DFT results

crystal, symmetry, functional, result
tetragonal MgSc4Al5, "P4/mmm, No. 123", MVS, mean density of states in a window of roughly ±0.2 eV centred on EF 0.457 states/eV per atom
cubic Laves phase UIr2, -, SOGGA, mean density of states in a window of roughly ±0.4 eV centred on EF 1.730 states/eV per atom; spin polarisation of the electronic states near the Fermi level 32.23 %; largest single-site spin moment (m_max) 1.054 Bohr magnetons